Formula; Symmetry; Case; Functional; Remark; Result
baddeleyite-type HfO2; -; complex formed by Si on the Hf site and C on the O site, at the O site with 4 Hf neighbors (average distance 2.20 Å), spin moment 1 μB in the +1 charge state and 0 μB in the 0 charge state; HISS; "it has rearranged away from the named sites; one charge is never the lowest (negative U); the host also self-traps holes; such values missed their lab check"; "photon energy of vertical emission on hole capture at charge 0, if radiative 2.98 eV; vertical absorption energy for exciting a valence band electron to the defect at charge +1 5.51 eV"
monoclinic Ga2O3; -; Au on the Ga site, at the Ga site with 6 O neighbors (average distance 2.00 Å), spin moment 1 μB in the -1 charge state and 0 μB in the -2 charge state; HISS; "it has rearranged away from the named sites; the host also self-traps holes; such values missed their lab check"; photon energy of vertical emission on hole capture at charge -2, if radiative 2.54 eV
wurtzite GaN; P63mc; Cd on Ga's site next to a vacancy of Ga, net spin 2 μB at charge +2 and 1 μB at charge +1; HISS; "the same atoms are lower as another defect; such values missed their lab check"; "vertical emission energy for radiative capture of an electron by the defect in charge state +2 2.30 eV; vertical photoionization energy for electron emission from charge state +1 3.83 eV; photon energy of vertical emission on hole capture at charge +1, if radiative 0.23 eV; vertical absorption energy for exciting a valence band electron to the defect at charge +2 1.76 eV"
diamond cubic Si; -; complex formed by a native Si interstitial and a substitutional B atom, M_tot = 1 μ_B at q = 0, M_tot = 0 μ_B at q = -1; DD-r²SCAN; "one charge is never the lowest (negative U); such values missed their lab check"; "vertical emission energy for radiative capture of an electron by the defect in charge state 0 0.12 eV; vertical photoionization energy for electron emission from charge state -1 0.59 eV; photon energy of vertical emission on hole capture at charge -1, if radiative 0.56 eV; vertical absorption energy for exciting a valence band electron to the defect at charge 0 1.03 eV"
monoclinic ZrO2; P21/c; Pd on the Zr site, M_tot = 0 μ_B at q = 0, M_tot = 1 μ_B at q = -1; r²SCAN; such energies were too low in their lab check; "vertical emission energy for radiative capture of an electron by the defect in charge state 0 1.30 eV; vertical photoionization energy for electron emission from charge state -1 3.40 eV"
ordered Hf0.5Zr0.5O2; Pc; Si on the Hf site, N↑ − N↓ equivalent to 0 μB at q = 0 and 1 μB at q = -1, higher-lying local minimum at q = -1; HSE06; "it has rearranged away from the named sites; the host also self-traps holes; such energies were too low in their lab check"; photon energy of vertical emission on hole capture at charge -1, if radiative 4.19 eV
low quartz (SiO2); -; B at an interstitial site, N↑ − N↓ equivalent to 1 μB at q = 0 and 0 μB at q = -1, higher-lying local minimum at q = 0; HISS; "one charge is never the lowest (negative U); such values missed their lab check"; "vertical emission energy for radiative capture of an electron by the defect in charge state 0 1.78 eV; vertical photoionization energy for electron emission from charge state -1 5.57 eV; photon energy of vertical emission on hole capture at charge -1, if radiative 3.41 eV; vertical absorption energy for exciting a valence band electron to the defect at charge 0 7.20 eV"
anatase TiO2; -; Co on the Ti site, N↑ − N↓ equivalent to 3 μB at q = +2 and 2 μB at q = +1, higher-lying local minimum at q = +2; HSE06; "the same atoms are lower as another defect; such energies were too low in their lab check"; vertical emission energy for radiative capture of an electron by the defect in charge state +2 2.02 eV
4H-SiC; P63mc; complex formed by a native C interstitial and Mg on the Si site, quasi-cubic (k) Si site, total magnetic moment 0 μB for q = +2 and 1 μB for q = +1, metastable configuration for q = +1; DD-r²SCAN; "the same atoms are lower as another defect; such values missed their lab check"; "vertical emission energy for radiative capture of an electron by the defect in charge state +2 1.89 eV; vertical photoionization energy for electron emission from charge state +1 2.98 eV; photon energy of vertical emission on hole capture at charge +1, if radiative 0.52 eV; vertical absorption energy for exciting a valence band electron to the defect at charge +2 1.61 eV"
c-BN; -; Zn on the B site, M_tot = 2 μ_B at q = +1, M_tot = 1 μ_B at q = 0; HISS; such values missed their lab check; "vertical emission energy for radiative capture of an electron by the defect in charge state +1 5.93 eV; vertical absorption energy for exciting a valence band electron to the defect at charge +1 0.72 eV"
hexagonal La2O3; P-3m1; N on the O site, N↑ − N↓ equivalent to 0 μB at q = +1 and 1 μB at q = 0, higher-lying local minimum at q = 0; DD-r²SCAN; "one charge is never the lowest (negative U); the host also self-traps holes; such values missed their lab check"; "photon energy of vertical emission on hole capture at charge 0, if radiative 3.61 eV; vertical absorption energy for exciting a valence band electron to the defect at charge +1 5.92 eV"
diamond (C); -; substitutional Ag atom, M_tot = 3 μ_B at q = 0, M_tot = 2 μ_B at q = -1; DD-r²SCAN; "the spin is unsure; such values missed their lab check"; "vertical emission energy for radiative capture of an electron by the defect in charge state 0 1.90 eV; vertical photoionization energy for electron emission from charge state -1 2.17 eV; photon energy of vertical emission on hole capture at charge -1, if radiative 3.41 eV; vertical absorption energy for exciting a valence band electron to the defect at charge 0 3.68 eV"
cubic Y2O3; -; Ni on the Y site, at the Y site with 6 O neighbors (average distance 2.28 Å), spin moment 0 μB in the +1 charge state and 1 μB in the 0 charge state; HISS; "a lower electronic state was found; such values missed their lab check"; vertical emission energy for radiative capture of an electron by the defect in charge state +1 3.64 eV
zinc-blende GaAs; F-43m; Na on Ga's site, net spin 0 μB at charge 0 and 1 μB at charge -1; DD-r²SCAN; "the spin is unsure; may be a broken-symmetry spin state; such values missed their lab check"; "vertical emission energy for radiative capture of an electron by the defect in charge state 0 0.95 eV; vertical absorption energy for exciting a valence band electron to the defect at charge 0 0.39 eV"